Simulation summary

## zincblende InBi (110) surface, 9.7 Å thick
WC results
IP: 4.00 eV

## Sn (111) surface [Fm$\bar{3}$m], 5.6 Å thick
WC results
remark: doubtful: it includes the strain energy of another functional's geometry
E$_{surf}$: 0.32 J m⁻²
expt.: Sn (I41/amd): mean surface energy 0.673 J/m² (at melting point, in vacuum, zero creep)

## rhombohedral In$_{2}$O$_{3}$ (0001) surface, 7.2 Å thick
HSE results
calculated VBM–CBM gap: 3.07 eV
expt.: bulk In2O3 (corundum (α), R-3c): optical gap 3.7 eV

## GaAlB$_{2}$N$_{4}$ [P3m1]
GGA-PBE results
second-order elastic constant C$_{13}$: 101.2 GPa
second-order elastic constant C$_{33}$: 637.9 GPa
second-order elastic constant C$_{44}$: 121.1 GPa
Poisson's ratio (Voigt–Reuss–Hill average): 0.267
hardness (Vickers, empirical estimate): 19.56 GPa
v$_{L}$ (polycrystal): 9.820 km s⁻¹

## TiTaSi$_{4}$ [F222], Nb$_{\mathrm{Ta}}$, 16.7% Nb substitution
GGA-PBE results
cell parameter a: 4.822 Å
lattice constant b: 8.333 Å
c-axis length: 8.617 Å
⟨d⟩ from the doped site to its 10 NNs: 2.704 Å
volumetric strain based on volume per atom: 0.056 %

## rocksalt PbSe (001) surface [Fm$\bar{3}$m], 18.3 Å thick
GGA-PBEsol results
conduction band minimum below the vacuum level: 3.80 eV
expt.: PbSe (Fm-3m): electron affinity 4.2 eV

## In$_{5}$Al$_{2}$P$_{7}$ [Cm], Hg$_{\mathrm{Al}}$ (site 1 of 2), 1 out of 6
GGA-PBEsol results
calculated widest DOS gap near the Fermi level E$_{F}$: 0.908 eV
calculated E$_{gap}$ (HOMO-LUMO): 0.000 eV

## GeSiN$_{2}$O (010) surface [Cm], 7.5 Å thick
RPBE results
remark: doubtful: it includes the strain energy of another functional's geometry
E$_{surf}$: 1.70 J m⁻²

## NbSSe, P$_{\mathrm{Se}}$ in a sheet, 8.33% P substitution
r²SCAN results
remark: doubtful
vacuum work function: 6.05 eV

## pyrite CuS$_{2}$, Co$_{\mathrm{Cu}}$, 1 out of 8
LDA results
remark: doubtful: it includes the strain energy of another functional's geometry
substitution energy: -1.32 eV

## Fe$_{2}$O$_{3}$ [R$\bar{3}$c]
HSEsol results
largest on-site spin moment: 0.890 μ_B
expt.: Fe2O3 (α, corundum, R-3c): ordered moment 5 μB (for Fe)

## Hf$_{3}$ZrS$_{8}$ [P2/m]
PBE+D3(BJ) results
cell parameter a: 8.494 Å
lattice constant b: 3.613 Å
c-axis length: 8.498 Å
mass per unit volume: 5.643 g/cm3
average nearest-neighbor distance: 2.541 Å
β (conventional cell): 94.85 deg